Task: estimate the GGA-PBE result for zinc incorporated on the antimony sublattice in a sheet of BiSbSeTe₂ (14.3% Zn-doped).
Answer: distance between the outermost atomic planes 7.254 Å, average distance from the dopant site to its 6 nearest neighbors 3.254 Å and change in the in-plane area per atom -0.550 %

Q: What does GGA-PBEsol give for the (100) facet of ordered W₀.₅Mo₀.₅Si₂ (C2/m, no. 12) (11.7 Å slab)?
A: The electron work function is 4.5 eV.